Cd2Mg4S3Se3 (space group P3m1)
functional: HSE06
calculated band gap E_g: 2.5 eV

ordered TaNiAl0.5In0.5 (space group P-4m2)
functional: HISS
calculated band gap E_g: 0.3 eV

MnAu9Cu2 (space group P4/mmm), at p = 10 GPa
functional: PBEsol+DMFT
calculated band gap E_g: 0.0 eV

CeCoAs2 (space group P4/nmm)
functional: PBEsol
calculated band gap E_g: 0.0 eV

C18H10F3NO6S4 (space group P-1), at p = 3 GPa
functional: LDA
calculated band gap E_g: 0.8 eV

MgTl2SiTeSe3 (space group Cm)
functional: HSE06
calculated band gap E_g: 1.0 eV

AuInGeSe2S2 (space group C2), uniaxial strain ε = +1.6% along [100]
functional: LDA
calculated band gap E_g: 0.7 eV

RbLiPbF6 (space group P312)
functional: PBEsol
calculated band gap E_g: 3.8 eV